Task: estimate the r²SCAN result for Sc₂Fe₃Si (No. 194).
Answer: volume scaling exponent of the magnetic moment 1.11 and inverse volume compressibility 125 GPa

Task: estimate the r2SCAN+rVV10 result for RaYAuSe₃ (No. 63).
Answer: calculated bandgap energy 1.55 eV

Task: estimate the r2SCAN+U result for NiAmAtO₆ (No. 149).
Answer: highest nuclear quadrupole resonance frequency of oxygen 1.41 MHz

Q: What does r²SCAN give for Na₂Mg₃H₈ (No. 12)?
A: The formation energy is -0.28 eV/atom.